Calculated properties

noncrystalline SiO2 surface with 4.1 OH per 100 Å², etch step (*O)3Si(OH) + HCOOH(g) → (*O)2Si(OCHO)(OH) + *OH (HCOOH breaking the Si-O back bond), reaction site: Si, initial bonds to O: 1.59, 1.62, 1.64 and 1.65 Å, bond broken: 1.62 Å, cell area: 1.45 nm² | r2SCAN+rVV10 (remark: one patch of a glass that a learned potential made; one site of one small amorphous model; the surface is metastable, as it has a lower form; charges from the smooth valence density) | combined Bader charge of the atoms originally in the gas phase, with the products still adsorbed -0.13 e
β-Si3N4(0001) (NH2: 6.0 nm⁻², NH: 6.0 nm⁻²), etch step (*N)2(*NH)Si(CH3) + H2O(g) → (*N)2Si(CH3)(OH)···*NH2 (H2O adding across the Si-N back bond (to *NH)), 1.50 nm² slab model | r2SCAN+rVV10 (remark: charges from the smooth valence density) | total QTAIM charge of the gas-derived atoms at the transition state -0.19 e | combined Bader charge of the atoms originally in the gas phase, with the products still adsorbed -0.34 e
AlN(10-10) (clean surface), etch step Br2(g) → Br (on 1 Al and 1 N) + Br (on 1 Al) (Br2 breaking its Br-Br bond), 0.93 nm² slab model | r2SCAN+rVV10 (remark: charges from the smooth valence density) | total QTAIM charge of the gas-derived atoms at the transition state -0.53 e | combined Bader charge of the atoms originally in the gas phase, with the products still adsorbed -0.87 e
monolayer MoS2, with one top S in 16 missing, etch step SOCl2(g) → Cl (on 3 Mo) + SOCl (near the surface, with no covalent bond to it) (SOCl2 breaking its S-Cl bond), 1.40 nm² slab model | r2SCAN+rVV10 (remark: the path was followed in a higher electronic state; charges from the smooth valence density) | combined Bader charge of the atoms originally in the gas phase, with the products still adsorbed -0.61 e
fluorinated anatase TiO2(101), with 5.2 terminal F and 5.2 bridging F per nm², etch step *TiF2 + HF(g) → *TiF2-F + H (on 1 F) (HF splitting its H-F bond), 1.16 nm² cell | r2SCAN+rVV10 (remark: charges from the smooth valence density) | total QTAIM charge of the gas-derived atoms at the transition state 0.03 e
fluorinated β-Ga2O3(010), with 2.9 terminal F and 8.7 bridging F per nm², etch step *GaF2 + HF(g) → *GaF2-F + H (on 1 F) (HF splitting its H-F bond), at a site with one Ga that starts bonded to F at 1.75, F at 1.99, O at 1.87, O at 1.87 and O at 2.05 Å, 1.37 nm² cell | r2SCAN+rVV10 (remark: the path only exchanges a proton, and ends with the molecule whole; the surface is metastable, as it has a lower form; charges from the smooth valence density) | combined Bader charge of the atoms originally in the gas phase, with the products still adsorbed 0.07 e
hydroxylated monoclinic ZrO2(-111), with 4.5 bridging OH per nm², etch step HF(g) → F (on 1 Zr) + H (on 1 O) (HF splitting its H-F bond, starting over Zr and O), 1.33 nm² slab model | r2SCAN+rVV10 (remark: charges from the smooth valence density) | combined Bader charge of the atoms originally in the gas phase, with the products still adsorbed -0.10 e
bare GaN(10-10), etch step *NH + HBr(g) → Br (on 1 Ga) + *NH-H (HBr splitting its H-Br bond; once the site has reacted with 1 HBr), 0.99 nm² cell | r2SCAN+rVV10 (remark: charges from the smooth valence density) | total QTAIM charge of the gas-derived atoms at the transition state -0.02 e | combined Bader charge of the atoms originally in the gas phase, with the products still adsorbed -0.09 e
amorphous Al2O3 with an areal fluorine density of 7.2 atoms/nm², etch step *AlF2 + HCl(g) → *AlF2-Cl + H (on 1 O) (HCl splitting its H-Cl bond), starting site geometry: one Al bound to F (1.65 Å), F (1.72 Å), O (1.79 Å) and O (1.82 Å), cell area: 1.11 nm² | r2SCAN+rVV10 (remark: one patch of a glass that a learned potential made; one site of one small amorphous model; the surface is metastable, as it has a lower form; charges from the smooth valence density) | total QTAIM charge of the gas-derived atoms at the transition state -0.05 e | combined Bader charge of the atoms originally in the gas phase, with the products still adsorbed -0.10 e